First-principles data

We ran r2SCAN ΔSCF on r2SCAN+rVV10 geometries on a Cl atom (bonded to Mo, and to La of the surface) of intact adsorbed MoO2Cl2 on bare hexagonal La2O3(0001) (coverage 0.83 per nm²) (remark: not checked against measurements) and found that its initial-state contribution to the chlorine 2p3/2 chemical shift from chlorine bonded to molybdenum in MoO2Cl2 vapour is -2.10 eV.
We ran r2SCAN ΔSCF on r2SCAN+rVV10 geometries on a Cl atom (bonded to Cl) of intact adsorbed Cl2 on clean anatase TiO2(101) (coverage 0.86 per nm²) (remark: not checked against measurements) and found that its ΔBE_initial(Cl 2p3/2) vs Cl bonded to Cl in gas-phase Cl2 is 0.59 eV.